Computed values

In2GaAlN4 (space group Amm2), neutral In vacancy, 32-atom cell, from the pure elements | PET-OMat-S (machine-learned potential) | ΔEf: 5.5 eV
RuTiO₃(110) surface (space group P2₁/m), slab thickness = 10.8 Å | SOGGA (remark: doubtful: it includes the strain energy of another functional's geometry) | surface energy γ: 1.1 J m-2
TaWN (space group P4/nmm) | HSE06 | theoretical band-gap energy: 0.0 eV
NbTa₄Te₄ (space group I4/m) | r2SCAN (remark: doubtful: it relaxed to a cell whose proportions differ from the given one's by over 8%) | bulk modulus B0: 60 GPa